First-principles data

In/Nb co-doped tetragonal ZrO2 (P42/nmc) with 12.5% In and 12.5% Nb on the cation sites, σ = 0, single SQS configuration, Zr24In4Nb4O64
functional: DFT-LDA
remark: the same calculation in r2SCAN+rVV10 missed its lab check; functionals disagree widely
⟨ε^S⟩, static relative permittivity: 56.6
lowest principal static dielectric constant at constant strain: 19.5
intermediate principal component of the static permittivity tensor (clamped): 59.1
highest principal component of the static clamped-strain permittivity: 91.3

In2O3 with an amorphous structure, O atom (bonded to 4 In; 3.33 Å from the defect) at interstitial H (charge -1; as H on metal; nearest metals In at 1.7 Å, In at 2.0 Å, In at 3.0 Å, In at 3.1 Å and In at 3.1 Å)
functional: LAK on r2SCAN geometries
remark: such values missed their lab check; a learned potential made the glass; usually not the lowest form at this charge; includes a lasting rearrangement of the glass
¹⁷O quadrupole coupling C_Q (eQV_zz/h): -3.32 MHz

wurtzite AlN (space group P63mc), Y on Al's site next to a vacancy of Al, net spin 1 μB at charge -2 and 0 μB at charge -3, in a metastable form at charge -2
functional: DD-r2SCAN
remark: such values missed their lab check
E(q = -2, R_eq of q = -3) − E(q = -2, R_eq of q = -2): 0.83 eV
Huang–Rhys S of the final charge state -2 after a vertical transition at the geometry of charge state -3: 20
effective vibrational energy ħΩ of the charge -2 state along the -2/-3 configuration coordinate: 35 meV
E(q = -3, R_eq of q = -2) − E(q = -3, R_eq of q = -3): 0.96 eV
Huang–Rhys S of the final charge state -3 after a vertical transition at the geometry of charge state -2: 20
effective vibrational energy ħΩ of the charge -3 state along the -2/-3 configuration coordinate: 42 meV

w-indium nitride, point defect Sn_In
functional: r2SCAN with HSE06 band edges
remark: a further charge may be stable; this method missed its lab check
max. stable charge state q: 1 e
lowest thermodynamically stable charge state: 0.00 e